Calculations on an orthorhombic IrGe(001)/cubic BN(100) junction with r²SCAN+rVV10 (remark: this method failed a lab check: work of separation) yield a work of separation (WoS) of 2.86 J m-2.